First-principles data

rVV10 gives MoWSb$_{2}$Cl$_{2}$ [P-6m2, #187] an atomic volume of 22.0 A^3/atom. GLLB-SC predicts that Tl$_{2}$TeCl$_{6}$ [Fm-3m, #225] has a reciprocal of the direction-averaged inverse hole effective mass of 3.322 mₑ.